{"formula": "HfCp2Me2 adsorbed on bare Ru(0001)", "case": "non-dissociative adsorption, θ = 0.99 nm⁻²", "xc": "rev-vdW-DF2", "remark": "the same calculation in r2SCAN+rVV10 missed its lab check; at best metastable, as a reacted form is lower in r2SCAN+rVV10", "adsorption energy (negative if bound) [eV]": -1.66}